Computed values

At the PET-OMat-S (machine-learned potential) level, the (10-11) facet of hexagonal Zr2N2Se (space group #194) (12.2 Å thick) shows a surface energy of 1.59 J/m2.

According to DFT-PBEsol, the (11-20) facet of hexagonal Nb2CN (space group #187) (4.5 Å thick) has a surface energy of 3.20 J/m2.

According to DFT (LDA), rhombohedral Pt3IrSb8 (space group #148) (remark: doubtful: it includes the strain energy of another functional's geometry) has an energy of formation of -0.45 eV/atom.

According to PET-OMat-S (machine-learned potential), the (001) facet of tetragonal Zr2HfCN2 (space group #139) (13.8 Å thick) has a surface energy of 0.96 J/m2.

At the HSE03 level, Ca2Rh2SnSiN2 (space group P21/m) shows a volume of 17.5 Å³/atom.

At the vdW-DF-C09 level, Rb2PdF3Br (space group Amm2) (remark: doubtful: it includes the strain energy of another functional's geometry) shows an energy of formation of -2.14 eV/atom.

At the DFT-HSE06 level, orthorhombic Ir5WTi6 (space group #65) shows a density of states within about 0.4 eV of the Fermi level of 0.606 states/eV per atom.

At the DFT-r2SCAN level, a neutral interstitial Kr atom in trigonal La3Se2S (space group #164) (24-atom simulation cell) shows a largest shift of a host atom of 0.306 Å.

At the DFT-r2SCAN level, As on the Se site (site 3 of 3) in monoclinic CdMg2Se3 (space group #9) (doped with 5.56% arsenic) shows a net spin moment of the cell of 1 μB and a largest spin moment on one atom of 0.420 μB.

According to vdW-DF3-opt2, a thin film exposing the (110) face of InZnY2 (approx. thickness 8 Å, Cd instead of the outermost In) has a work function of 3.90 eV.

According to DFT (LDA), tetragonal AlRu2Si (space group #123) has a density of states within about 0.4 eV of the Fermi level of 0.456 states/eV per atom.

According to HSE12s, the (110) facet of cubic AlMn (space group #221) (18.5 Å thick) has a net moment of 1.91 μB/atom.

At the DFT-PBEsol level, monoclinic Al3BAs4 (space group #8) shows a bulk modulus of 81 GPa.

At the DFT-HSE06 level, the (100) facet of tetragonal La5Se4S (space group #139) (8.5 Å thick) shows a work function of 2.30 eV.

At the DFT (LDA) level, cubic SnZnCoRh (space group #216) shows a calculated band gap of 0.00 eV.

At the DFT-PBEsol level, Cu on the Si site in CsCl-type FeSi (site fraction 1/16) shows a density of states within about 0.4 eV of the Fermi level of 0.342 states/eV per atom.

According to rev-vdW-DF2, the (11-20) facet of rhombohedral B2PSb (space group #160) (3.5 Å thick) has an electron affinity of 4.31 eV.

According to DFT-r2SCAN, Pb3SeSTe (space group C2/c) has an energy of formation of -0.59 eV/atom.

According to DFT-PBEsol, CdHgZn3S5 (space group Pm) has a mean distance from Hg to its 4 nearest neighbours of 2.509 Å and a mean distance from Cd to its 4 nearest neighbours of 2.488 Å.

According to SOGGA, the (10-11) facet of rhombohedral Al7La6 (space group #166) (14.9 Å thick) (remark: doubtful: it includes the strain energy of another functional's geometry) has a surface energy of 1.21 J/m2.

According to r²SCAN+D3(BJ)-ATM, the (100) facet of tetragonal Ag2NaAsO4 (space group #121) (7.4 Å thick) has a surface energy of 0.87 J/m2.

According to DFT-PBEsol, Cr substituting for Nb in NbRhNi4 (space group F-43m) (1 in 4) has a density of states within about 0.4 eV of the Fermi level of 1.279 states/eV per atom, a spin polarisation near the Fermi level of 9.66 %, a net spin moment of the cell of 0.577 μB and a largest spin moment on one atom of 1.859 μB.

At the DFT (LDA) level, a neutral Ca-on-Sb antisite (3-fold site) in CaSb3 (space group C2/m) (32-atom cell) shows a density of states within about 0.4 eV of the Fermi level of 0.294 states/eV per atom.

According to DFT-r2SCAN, orthorhombic Ag2CaSiS4 (space group #23) has a lattice constant a of 6.802 Å, a lattice constant b of 7.119 Å, a lattice constant c of 7.010 Å, a density of 4.032 g/cm³, a mean distance to the nearest neighbour of 2.324 Å and a mean distance from Ag to its 2 nearest neighbours of 2.516 Å.